Calculated properties

| formula | functional | weight fraction released as O2 in the first step [%] |
|---|---|---|
| pyrite-type MgO2 | r2SCAN meta-GGA | 28.4 |